Computed values

Q: What does HSE06@PBE give for an ultrathin sheet of Ga<sub>5</sub>InSeTe<sub>5</sub> (biaxial in-plane strain ε = +0.75%) (remark: doubtful)?
A: The EA is 3.82 eV.

Q: What does DFT-PBE give for an ultrathin sheet of GeSSe (remark: doubtful)?
A: The EA is 5.92 eV.

Q: What does DFT-PBEsol give for an ultrathin sheet of Ge<sub>2</sub>S<sub>3</sub>Se (remark: doubtful)?
A: The EA is 5.65 eV.

Q: What does DFT (r2SCAN) give for a sheet of Hf3S4Se2 (remark: doubtful)?
A: The EA is 4.93 eV.

Q: What does HSEsol give for an ultrathin sheet of Cl<sub>3</sub>Cr (lattice fixed to that of CrBr<sub>3</sub>)?
A: The EA is 5.17 eV.

Q: What does DFT-PBEsol give for an ultrathin sheet of MoS<sub>4</sub>W (uniaxial ε = +1.6% along the shortest lattice translation)?
A: The EA is 4.14 eV.

Task: estimate the hybrid DFT (HSE06) result for an ultrathin sheet of ClCrO.
Answer: EA 4.22 eV

Q: What does PBEsol+SOC give for an ultrathin sheet of In<sub>2</sub>SSe (remark: doubtful)?
A: The EA is 4.50 eV.

Task: estimate the DFT-PBEsol result for an ultrathin sheet of MoSe<sub>4</sub>W (biaxial in-plane strain ε = -2.4%).
Answer: EA 3.73 eV

Task: estimate the HSE06@PBE result for a sheet of SnO (+0.8% biaxial strain in its plane).
Answer: EA 2.75 eV

Q: What does HSEsol give for an ultrathin sheet of Cl<sub>3</sub>Ga?
A: The EA is 3.47 eV.

Task: estimate the WC result for an ultrathin sheet of S<sub>5</sub>Sc<sub>2</sub>Sn<sub>2</sub>.
Answer: EA 5.49 eV